Computed values

Task: estimate the at 532 nm, r2SCAN carried to HSE06's gap by Miller's rule result for LiNO3·H2O (P1, #1) (wavelength: 532).
Answer: largest phase-matchable effective SHG coefficient at 532 nm 1.12 pm/V, squared phase-matched non-linear coefficient over refractive index cubed at 532 nm 0.367 pm²/V², powder SHG coefficient at 532 nm 0.85 pm/V and max. d_SHG (all polarizations parallel, λ = 532 nm) 1.61 pm/V

Task: estimate the at 532 nm, r2SCAN carried to HSE06's gap by Miller's rule result for Zn2(BO3)(OH) (P21) (wavelength: 532).
Answer: largest phase-matchable effective SHG coefficient at 532 nm 0.52 pm/V, squared phase-matched non-linear coefficient over refractive index cubed at 532 nm 0.06 pm²/V², powder SHG coefficient at 532 nm 0.68 pm/V and max. d_SHG (all polarizations parallel, λ = 532 nm) 1.38 pm/V

Task: estimate the at 532 nm, r2SCAN carried to HSE06's gap by Miller's rule result for LiHg(BF4)F2 (P1) (wavelength: 532).
Answer: largest phase-matchable effective SHG coefficient at 532 nm 0.28 pm/V, squared phase-matched non-linear coefficient over refractive index cubed at 532 nm 0.03 pm²/V², powder SHG coefficient at 532 nm 0.26 pm/V and max. d_SHG (all polarizations parallel, λ = 532 nm) 0.39 pm/V